Computed values

Compound & Case & Method & Remark & Result \\
\hline
missing oxygen atom in an amorphous InGaZnO$_4$ network quenched at 3 K/ps & mean over sites & DD-PBE0 & a learned potential made the glass; not checked against measurements & lowest single-hop barrier (charge +2, the vacancy moves) 0.69 eV \\
V_O containing one H in amorphous In_1Ga_3Zn_2O_x & mean over sites & DFT-r2SCAN & a learned potential made the glass; not checked against measurements & lowest single-hop barrier (charge +1, from H on metal to a hydroxyl) 1.22 eV; lowest single-hop barrier (charge +1, H moves among the metals) 1.68 eV \\
an O vacancy in amorphous Ga-Zn oxide (Ga:Zn = 5:1) & mean over sites & DFT-HSE06 & a learned potential made the glass; not checked against measurements & lowest single-hop barrier (charge +2, the vacancy moves) 0.74 eV \\
hydrogen interstitial (H_i) in amorphous Ga-Zn oxide with Ga:Zn = 1:2 & mean over 3 sites with 1 Ga around the site & DFT-HSE06 & a learned potential made the glass; not checked against measurements; in r2SCAN it would probably ionise first at some sites; a larger cell would probably lower r2SCAN's barrier at some sites & lowest single-hop barrier (charge -1, from H on metal to a hydroxyl) 1.62 eV \\
O vacancy that has trapped two H in amorphous In–Zn oxide of composition In:Zn = 1:3 & mean over sites & HISS & a learned potential made the glass; not checked against measurements & lowest single-hop barrier (charge 0, H moves among the metals) 0.60 eV \\
H_i in a-In-Ga-Zn-O (In:Ga:Zn = 3:2:1) & mean over 3 sites with 1 Ga + 1 Zn around the hydroxyl's O & DFT-HSE06 & a learned potential made the glass; not checked against measurements & lowest single-hop barrier (charge +1, the proton moves to another O) 0.57 eV \\
hydrogen interstitial (H_i) in amorphous In-Ga oxide with In:Ga = 1:2 & mean over 6 sites with 2 Ga around the hydroxyl's O & DFT-HSE06 & a learned potential made the glass; not checked against measurements & lowest single-hop barrier (charge +1, the proton moves to another O) 0.68 eV \\
V_O in a-In-Ga-O (In:Ga = 2:1) & mean over 5 sites with 3 In + 1 Ga around the O site & DFT-HSE06 & a learned potential made the glass; not checked against measurements & lowest single-hop barrier (charge +2, the vacancy moves) 0.44 eV \\
interstitial H in amorphous In2O3 & mean over 5 sites with 2 In around the hydroxyl's O & DFT-HSE06 & a learned potential made the glass; not checked against measurements & lowest single-hop barrier (charge +1, the proton moves to another O) 0.53 eV \\
hydrogen interstitial (H_i) in amorphous In-Ga oxide with In:Ga = 1:5 & mean over sites & HISS & a learned potential made the glass; not checked against measurements; a larger cell would probably lower r2SCAN's barrier at some sites & lowest single-hop barrier (charge -1, from H on metal to a hydroxyl) 1.44 eV \\
an interstitial H2 molecule in amorphous In-Zn oxide (In:Zn = 1:2) & mean over sites beside voids & DD-PBE0 & a learned potential made the glass; not checked against measurements & lowest single-hop barrier (charge 0, from H2 to one H on metal and a hydroxyl) 0.40 eV; lowest single-hop barrier (charge 0, H2 moves to another place) 1.12 eV \\
O vacancy that has trapped two H in amorphous In–Ga oxide of composition In:Ga = 1:1 & mean over sites & DD-PBE0 & a learned potential made the glass; not checked against measurements & lowest single-hop barrier (charge 0, from two H on metals to one H on metal and a hydroxyl) 1.38 eV; lowest single-hop barrier (charge 0, H moves among the metals) 1.18 eV \\
two H sitting in one O vacancy of amorphous In-Ga-Zn oxide having In:Ga:Zn = 3:1:2 & mean over sites & HSE06 (relaxed in HSE06) & a learned potential made the glass; not checked against measurements; in r2SCAN it would probably ionise first at some sites & lowest single-hop barrier (charge 0, H moves among the metals) 0.73 eV \\
hydrogen interstitial (H_i) in amorphous Ga-Zn oxide with Ga:Zn = 2:1 & mean over 6 sites with 1 Ga + 1 Zn around the site & DFT-HSE06 & a learned potential made the glass; not checked against measurements & lowest single-hop barrier (charge -1, from H on metal to a hydroxyl) 1.37 eV \\
an O vacancy holding one H in amorphous In-Zn oxide (In:Zn = 1:1) & mean over sites & DFT-r2SCAN & a learned potential made the glass; not checked against measurements; in r2SCAN it would probably ionise first at some sites & lowest single-hop barrier (charge +1, from H on metal to a hydroxyl) 1.19 eV \\
H_i in a-In-Ga-Zn-O (In:Ga:Zn = 1:4:1) & mean over 4 sites with 1 In + 1 Ga + 1 Zn around the hydroxyl's O & DFT-HSE06 & a learned potential made the glass; not checked against measurements & lowest single-hop barrier (charge +1, the proton moves to another O) 0.59 eV \\
interstitial H in amorphous Ga-Zn oxide (Ga:Zn = 1:5) & mean over sites & DFT-HSE06 & a learned potential made the glass; not checked against measurements; a larger cell would probably lower r2SCAN's barrier at most sites & lowest single-hop barrier (charge -1, from H on metal to a hydroxyl) 1.07 eV \\
H_i in a-In-Ga-Zn-O (In:Ga:Zn = 2:2:1) & mean over 4 sites with 1 In + 1 Ga around the site & DFT-HSE06 & a learned potential made the glass; not checked against measurements; in r2SCAN it would probably ionise first at some sites & lowest single-hop barrier (charge -1, H moves among the metals) 0.52 eV \\
H_i in a-In-Ga-Zn-O (In:Ga:Zn = 2:3:1) & mean over sites & DFT-HSE06 & a learned potential made the glass; not checked against measurements & lowest single-hop barrier (charge +1, the proton moves to another O) 0.64 eV \\
an O vacancy holding one H in amorphous In-Zn oxide (In:Zn = 5:1) & mean over sites & HISS & a learned potential made the glass; not checked against measurements; only 10 of 21 sites gave a value; in r2SCAN it would probably ionise first at most sites & lowest single-hop barrier (charge +1, H moves among the metals) 1.58 eV \\
an O vacancy holding one H in amorphous In-Ga-Zn oxide (In:Ga:Zn = 1:1:2) & mean over 6 sites with 1 In + 1 Ga + 2 Zn around the site & DFT-HSE06 & a learned potential made the glass; not checked against measurements & lowest single-hop barrier (charge +1, from H on metal to a hydroxyl) 1.22 eV \\
interstitial H in amorphous In-Ga-Zn oxide (In:Ga:Zn = 2:1:2) & mean over 4 sites with 2 In around the hydroxyl's O & DFT-HSE06 & a learned potential made the glass; not checked against measurements & lowest single-hop barrier (charge +1, the proton moves to another O) 1.10 eV \\
an interstitial H2 molecule in amorphous Ga-Zn oxide (Ga:Zn = 1:1) & mean over sites beside voids & DD-PBE0 & a learned potential made the glass; not checked against measurements & lowest single-hop barrier (charge 0, from H2 to one H on metal and a hydroxyl) 0.68 eV; lowest single-hop barrier (charge 0, H2 moves to another place) 0.75 eV \\
interstitial H in amorphous In-Ga-Zn oxide (In:Ga:Zn = 4:1:1) & mean over sites & HSE06 (relaxed in HSE06) & a learned potential made the glass; not checked against measurements & lowest single-hop barrier (charge +1, the proton moves to another O) 0.57 eV \\